DFT results

compound & space group & case & theory & remark & formation energy [eV] \\
\hline
Ti$_4$VCrN$_6$ & C2/m, No. 12 & point defect $\mathrm{Cr_{Ti}}^{0}$ (site 2 of 2), 24-atom host supercell, chemical potentials taken from the elemental phases & DFT (r2SCAN) & doubtful & 2.0 \\
YAu3Ga2 & P-1 & neutral Y-on-Au antisite (next to 3 Au, 5 Ga and 2 Y), 24-atom cell, from the pure elements & hybrid DFT (HSE06) & doubtful: it includes the strain energy of another functional's geometry & 0.4 \\
ordered Sc$_{0.625}$In$_{0.375}$N & Fmm2, No. 42 & point defect $\mathrm{V_{N}}^{0}$ (site 2 of 4), 32-atom host supercell, chemical potentials taken from the elemental phases & DFT (r2SCAN) & - & 3.4 \\
SrMg$_2$Zn$_9$ & C2/m, No. 12 & point defect $\mathrm{He_{i}}^{0}$, 36-atom host supercell, chemical potentials taken from the elemental phases & GAM & doubtful: it includes the strain energy of another functional's geometry & 2.0 \\